Within PBEsol, with the gap widened to HSE06's, orthorhombic ZnAl2GeN4 [Pmn21, #31] (carriers: both) is found to have a high-frequency dielectric constant with the band gap corrected to the HSE06 value of 4.6 and a total (electronic + ionic) dielectric constant with the gap shifted to that of HSE06 of 8.7.
Within DFT-r2SCAN, orthorhombic V5P2N [Pbam, #55] is found to have a superconducting gap variation across the Fermi surface (r2SCAN, SOC-corrected where applicable) of 100 %, a clean-limit λ_L (r2SCAN, SOC-corrected where applicable) of 126 nm, a clean-limit coherence length (r2SCAN, with any SOC correction) of 109 nm, a λ × mean-squared phonon energy from r2SCAN (SOC correction included, if any) of 565 meV² and a logarithmic average phonon frequency ω_log in r2SCAN, including any spin-orbit correction of 28.6 meV.